Calculated properties

formula, symmetry, method, E_f [eV/atom]
rubidium zinc molybdenum fluoride RbZnMoF6, Imma, r²SCAN+U, -2.81